First-principles data

WC run on W2MoS9 [Cmmm, #65] finished: DOS near EF (about ±0.4 eV) = 0.605 states/eV per atom